[optB88-vdW//r2SCAN+rVV10] clean (0001) facet of Ru, tricarbonyl(trimethylenemethane)ruthenium adsorbed on a full inhibitor layer of acetic acid (bound by AcOH → C2H3O2* + ½ H2; 7.6 per nm²), A = 1.57 nm² per cell (remark: not checked against measurements): energy change on adsorption of the intact molecule (negative if bound) = -0.48 eV
[ωB97M-V//r2SCAN+rVV10] model SiOCH: methylated a-SiO₂, 2.8 Si-CH₃ nm⁻², 1.4 OH nm⁻², dicarbonyl(methylcyclopentadienyl)(nitrosyl)molybdenum adsorbed, A = 1.45 nm² per cell (remark: not checked against measurements; one patch of a glass that a learned potential made; the slab may have a lower form): energy change on adsorption of the intact molecule (negative if bound) = -0.93 eV
[HSE06-D3(BJ)//r2SCAN+rVV10] amorphous Al2O3 with 7.2 OH per nm², methanesulfonic acid adsorbed, 1.11 nm² cell (remark: not checked against measurements; one patch of a glass that a learned potential made; the slab has a lower form): energy change on adsorption of the intact molecule (negative if bound) = -1.45 eV
[ωB97M-V//r2SCAN+rVV10] a-Si₃N₄ with 4.3 NH₂/nm² and 4.3 NH/nm², TiBr4 adsorbed, A = 1.16 nm² per cell (remark: not checked against measurements; includes a surface proton's move; one patch of a glass that a learned potential made; the slab has a lower form): energy change on adsorption of the intact molecule (negative if bound) = -1.95 eV